Calculated properties

crystal	system	method	remark	reaction energy ΔE for taking up the ligand [eV]
amorphous form of ZrF4	reaction Zr(py)* + pyridine(g) → Zr(py)2* (py = pyridine) at a top Zr atom (originally bonded to 6 F), 1.39 nm² surface cell	HSE06-D3(BJ)//r²SCAN+rVV10	not checked against measurements; one site of one small amorphous model	-1.61
(001) CuCl2 surface	reaction Cu(PEt3)* + PEt3(g) → Cu(PEt3)2* at a top Cu atom (originally bonded to 4 Cl), 1.67 nm² surface cell	HSE06-D3(BJ)//r²SCAN+rVV10	not checked against measurements; a lower magnetic state may exist; a state may be metastable; a structure isn't fully relaxed; another spin state is close in energy; includes a change of distant moments; its electronic state is in doubt	-0.96
amorphous form of AlF3	reaction Al(CO)* + CO(g) → Al(CO)2* at a top Al atom (originally bonded to 5 F), 1.39 nm² surface cell	HSE06-D3(BJ)//r²SCAN+rVV10	not checked against measurements; a state may be metastable; one site of one small amorphous model	0.19
fluorinated α-Al2O3(0001) with 15.3 F/nm²	reaction Al(dmae)2* + F* + Hdmae(g) → Al(dmae)3* + HF(g) (dmae = 2-dimethylaminoethoxide) at a top Al atom (originally bonded to 3 O and 3 F), 1.37 nm² surface cell	rev-vdW-DF2//r²SCAN+rVV10	not checked against measurements; a state may be metastable; crowded by its periodic images	0.65
YF3(010) with one added YF3 unit	reaction Y(acac)2* + F* + Sn(acac)2(g) → Y(acac)3* + SnF(acac)(g) at the added Y atom (originally bonded to 6 F), 1.66 nm² surface cell	rev-vdW-DF2//r²SCAN+rVV10	not checked against measurements	-0.06
Cl-terminated m-HfO2(-111) (9.2 Cl nm⁻²)	reaction Hf(OiPr)* + Cl* + iPrOH(g) → Hf(OiPr)2* + HCl(g) at a top Hf atom (originally bonded to 4 O and 3 Cl), 1.31 nm² surface cell	rev-vdW-DF2//r²SCAN+rVV10	not checked against measurements; a state may be metastable; includes the strain of a crowded layer; may include a rearrangement of the surface	-0.09
fluorinated rutile SnO2(110) (9.3 F/nm²)	reaction Sn(OCH3)* + F* + Si(CH3)3(OCH3)(g) → Sn(OCH3)2* + SiF(CH3)3(g) at a top Sn atom (originally bonded to 5 O and 1 F), 1.29 nm² surface cell	r²SCAN+rVV10	not checked against measurements; a state may be metastable; sensitive to the slab's thickness	1.14
fluorinated m-ZrO2(-111) with 18.0 F/nm²	reaction Zr(C2H5)* + F* + Zn(C2H5)2(g) → Zr(C2H5)2* + ZnF(C2H5)(g) at a top Zr atom (originally bonded to 6 F; already out on the surface, 6.4 Å from its lattice site), after surface restructuring, in a cell of 1.33 nm²	rev-vdW-DF2//r²SCAN+rVV10	not checked against measurements; includes a rearrangement of the surface; the surface has many rebuilt forms, and lower ones may exist; the surface is metastable, as it has a lower form	1.09
adsorbate-free MgO(100)	reaction MgCl2* + NMe3(g) → MgCl2(NMe3)* at a top Mg atom (originally bonded to 5 O), 1.41 nm² surface cell	ωB97M-V//r²SCAN+rVV10	not checked against measurements; a state may be metastable	-0.84
fivefold site of FeF3(01-12)	reaction Fe* + F* + Hacac(g) → Fe(acac)* + HF(g) at a top Fe atom (originally bonded to 5 F), 1.33 nm² surface cell	RPBE//r²SCAN+rVV10	not checked against measurements	0.14
(110) ZnF2 surface	reaction Zn(tfac)* + F* + Htfac(g) → Zn(tfac)2* + HF(g) (tfac = trifluoroacetylacetonate) at a top Zn atom (originally bonded to 5 F), 1.65 nm² surface cell	ωB97M-V//r²SCAN+rVV10	not checked against measurements; a state may be metastable	0.13
GaN(0001), with three Cl for every four top Ga atoms	reaction Ga(acnac)* + Cl* + Hacnac(g) → Ga(acnac)2* + HCl(g) (acnac = 4-iminopent-2-en-2-olate) at a top Ga atom (originally bonded to 3 N and 2 Cl), 1.05 nm² cell	ωB97M-V//r²SCAN+rVV10	not checked against measurements; a state is an ion pair, not a neutral adsorbed molecule; a state may be metastable; crowded by its periodic images; the polar slab has an unscreened field	2.60
CoCl2(10-14) with one added CoCl2 unit	reaction Co(PEt3)* + PEt3(g) → Co(PEt3)2* at the added Co atom (originally bonded to 4 Cl), 1.49 nm² surface cell	RPBE//r²SCAN+rVV10	not checked against measurements; another spin state is close in energy; its electronic state is in doubt	-0.20
CaF2(111)	reaction Ca* + F* + SiH4(g) → CaH* + SiH3F(g) at a top Ca atom (originally bonded to 7 F), 1.52 nm² cell	HSE06-D3(BJ)//r²SCAN+rVV10	not checked against measurements	1.32
bare hexagonal La2O3(0001)	reaction LaCl3(CO)* + CO(g) → LaCl3(CO)2* at a top La atom (originally bonded to 6 O), 1.20 nm² cell	RPBE//r²SCAN+rVV10	not checked against measurements; a state may be metastable; the last uptake includes an O atom's return to its site	0.48
(110) CuCl surface	reaction Cu* + Cl* + CH4(g) → Cu(CH3)* + HCl(g) at a top Cu atom (originally bonded to 3 Cl), 1.60 nm² surface cell	rev-vdW-DF2//r²SCAN+rVV10	not checked against measurements; the whole slab distorted, so it may not be the real surface	1.73
(110) face of alpha-PdCl2	reaction Pd* + CH3CN(g) → Pd(CH3CN)* at a top Pd atom (originally bonded to 4 Cl), 1.55 nm² surface cell	HSE06-D3(BJ)//r²SCAN+rVV10	not checked against measurements; a state may be metastable	-0.01
(100) surface of δ-ZnCl2	reaction Zn(Me2amd)* + Cl* + H(Me2amd)(g) → Zn(Me2amd)2* + HCl(g) (Me2amd = N,N'-dimethylacetamidinate) at a top Zn atom (originally bonded to 4 Cl), 1.82 nm² surface cell	HSE06-D3(BJ)//r²SCAN+rVV10	not checked against measurements; a state may be metastable	0.89
HfF4(-111)	reaction Hf(Me2amd)2* + F* + H(Me2amd)(g) → Hf(Me2amd)3* + HF(g) (Me2amd = N,N'-dimethylacetamidinate) at a top Hf atom (originally bonded to 6 F), 1.78 nm² cell	HSE06-D3(BJ)//r²SCAN+rVV10	not checked against measurements; a state may be metastable	1.25
amorphous form of HfOF2	reaction HfBr3* + F* + SiBr4(g) → HfBr4* + SiFBr3(g) at a top Hf atom (originally bonded to 6 F), 1.39 nm² surface cell	ωB97M-V//r²SCAN+rVV10	not checked against measurements; a state may be metastable; one site of one small amorphous model	0.03
SnF4(001)	reaction Sn(N2H4)* + N2H4(g) → Sn(N2H4)2* at a top Sn atom (originally bonded to 6 F), 1.65 nm² cell	r²SCAN+rVV10	not checked against measurements	-1.31
(01-12) InF3 surface	reaction In* + F* + H2O(g) → In(OH)* + HF(g) at a top In atom (originally bonded to 6 F), 1.17 nm² surface cell	HSE06-D3(BJ)//r²SCAN+rVV10	not checked against measurements	0.06
β-Si3N4(0001) facet functionalized with F at 6.0/nm² and NH at 6.0/nm²	reaction Si* + F* + NH3(g) → Si(NH2)* + HF(g) at a top Si atom (originally bonded to 3 N and 1 F), 1.50 nm² surface cell	HSE06-D3(BJ)//r²SCAN+rVV10	not checked against measurements	0.82
(111) BaF2 surface	reaction Ba* + F* + SiH4(g) → BaH* + SiH3F(g) at a top Ba atom (originally bonded to 7 F), 1.48 nm² surface cell	ωB97M-V//r²SCAN+rVV10	not checked against measurements	1.28
(110) CoF2 surface	reaction Co* + F* + Sn(acac)2(g) → Co(acac)* + SnF(acac)(g) at a top Co atom (originally bonded to 5 F), 1.25 nm² surface cell	rev-vdW-DF2//r²SCAN+rVV10	not checked against measurements; its electronic state is in doubt	-0.89
AgCl(100)	reaction Ag* + pyridine(g) → Ag(py)* (py = pyridine) at a top Ag atom (originally bonded to 4 Cl), 1.81 nm² cell	HSE06-D3(BJ)//r²SCAN+rVV10	not checked against measurements; the whole slab distorted, so it may not be the real surface	-0.84